## TaTi3C2N2 (P4/mmm)
SevenNet-0 (machine-learned potential) results
cell volume per atom: 10.2 Å^3/atom

## TlZr<sub>2</sub> (I4/mmm)
DFT-PBEsol results
ΔE<sub>f</sub>: -0.14 eV/atom

## CaO2 (Pna21), -3% biaxial strain in the (001) plane, other dimensions held
vdW-DF-cx results
calculated band gap: 3.56 eV

## GaCsSbH (P3m1)
M06 results
calculated min. direct gap: 1.775 eV

## HgAg<sub>2</sub>GeSe<sub>4</sub> (I-4)
DFT-PBEsol results
bulk modulus B: 56 GPa

## InBa<sub>2</sub> (I4/mcm)
DFT-PBEsol results
cell volume per atom: 45.6 Å^3/atom

## ordered Mg<sub>0.25</sub>Zn<sub>0.75</sub>GeAs<sub>2</sub> (P1)
vdW-DF3-opt2 results
remark: doubtful: it includes the strain energy of another functional's geometry
ΔE<sub>f</sub>: -0.14 eV/atom

## Ru<sub>3</sub>V<sub>2</sub>Zr (P4/mmm)
r²SCAN+SOC results
ΔE<sub>f</sub>: -0.40 eV/atom

## Ru2CO (R3m)
revTPSS results
cell volume per atom: 10.5 Å^3/atom

## CuHgCa<sub>2</sub>P<sub>2</sub> (P-6m2)
r²SCAN+SOC results
density of states N(E) averaged over approximately E<sub>F</sub> ± 0.2 eV: 0.389 states/eV per atom

## ordered La<sub>2</sub>Se<sub>2.75</sub>S<sub>0.25</sub> (Pm)
DFT-PBEsol results
bulk modulus B: 67 GPa

## zinc-blende CuO, -2.4% uniaxial deformation along [110]
DFT-r2SCAN results
minimum optical phonon frequency ω<sub>min</sub> at the Γ point (imaginary modes negative): 319.4 cm⁻¹

## AlB2-type Zn<sub>2</sub>Sc
WC+SOC results
calculated band gap: 0.00 eV

## Sc3CoIn2 (P4/mmm), +2.4% biaxial strain in the (110) plane, other dimensions held
DFT-PBEsol results
mean NN distance: 2.905 Å
minimum first-shell distance around Co: 2.714 Å
maximum first-shell Co–neighbour separation r<sub>max</sub>: 2.760 Å

## Ra2MgCaSe4 (P2/m)
r²SCAN+D3(BJ) results
orientationally averaged effective hole mass (harmonic average): 0.406 m₀

## CdSrH<sub>2</sub>O<sub>2</sub>F<sub>2</sub> (Pm)
r²SCAN+D3(BJ)-ATM results
remark: doubtful
orientationally averaged effective hole mass (harmonic average): 2.832 m₀

## V<sub>3</sub>Nb<sub>2</sub>HfN<sub>6</sub> (P312)
MACE-MPA-0 (machine-learned potential) results
cell volume per atom: 10.3 Å^3/atom

## VTa<sub>2</sub>C (P6<sub>3</sub>/mmc)
SevenNet-0 (machine-learned potential) results
Hill shear modulus: 50.36 GPa
Young's modulus (Voigt–Reuss–Hill average): 140.6 GPa
elastic stiffness constant C<sub>11</sub>: 310.9 GPa
elastic stiffness constant C<sub>12</sub>: 194.9 GPa
elastic stiffness constant C<sub>13</sub>: 173.6 GPa
elastic stiffness constant C<sub>33</sub>: 314.5 GPa

## AlNaAsH (P6<sub>3</sub>mc)
PBE0 results
calculated band gap: 3.47 eV

## ScBrI<sub>2</sub> (P2<sub>1</sub>/m)
DFT-r2SCAN results
mean Sc-site bond distance (CN = 9): 3.196 Å

## AuCa<sub>2</sub>P (Fm-3m)
PET-OMat-S (machine-learned potential) results
polycrystalline P-wave velocity: 3.970 km/s
polycrystalline transverse sound velocity: 2.174 km/s
elastic Debye temperature θ<sub>D</sub>: 253.3 K

## PdIrSr<sub>2</sub>N<sub>2</sub> (Pmmm)
DFT-PBEsol results
remark: doubtful
bulk resistivity at room temperature: 4.7 micro-ohm cm

## ordered Sc<sub>4</sub>ZrZn<sub>0.5</sub>Hg<sub>0.5</sub> (I4/mmm)
DFT-r2SCAN results
cell volume per atom: 23.1 Å^3/atom

## LiSr2AgO4 (P4/mmm), +3% uniaxial strain along [001]
AM05 results
cell volume per atom: 14.3 Å^3/atom

## GaSBr (Pmn2<sub>1</sub>)
r²SCAN+D3(BJ) results
remark: doubtful
orientationally averaged effective hole mass (harmonic average): 1.218 m₀

## IrNaK<sub>2</sub>H<sub>6</sub> (Fm-3m), (110) biaxial strain, ε = -1.6%
DFT-PBEsol results
cell volume per atom: 12.5 Å^3/atom

## LaAu4Zn (F-43m)
DFT-r2SCAN results
density of states N(E) averaged over approximately E<sub>F</sub> ± 0.2 eV: 0.547 states/eV per atom
Drude plasma energy ħω_p averaged over directions: 4.022 eV
product of resistivity and electron mean free path, averaged over directions: 14.36 10⁻¹⁶ Ω m²

## RbCu3SSe (P3m1)
MACE-MPA-0 (machine-learned potential) results
minimum optical phonon frequency ω<sub>min</sub> at the Γ point (imaginary modes negative): 58.37 cm⁻¹

## V3PtN (Pm-3m)
DFT (LDA) results
density of states N(E) averaged over approximately E<sub>F</sub> ± 0.2 eV: 0.871 states/eV per atom
Hill shear modulus: 144.8 GPa
Young's modulus (Voigt–Reuss–Hill average): 371.7 GPa
elastic stiffness constant C<sub>11</sub>: 514.9 GPa
elastic stiffness constant C<sub>12</sub>: 171.4 GPa
elastic stiffness constant C<sub>44</sub>: 129.2 GPa

## NiLaAs (P6<sub>3</sub>/mmc)
TM results
cell volume per atom: 20.0 Å^3/atom

## CoLa<sub>2</sub>Ba (R3m)
DFT-r2SCAN results
minimum optical phonon frequency ω<sub>min</sub> at the Γ point (imaginary modes negative): 22.97 cm⁻¹

## Mg4GeSe5 (I4/m)
DFT-r2SCAN results
orientationally averaged effective hole mass (harmonic average): 0.211 m₀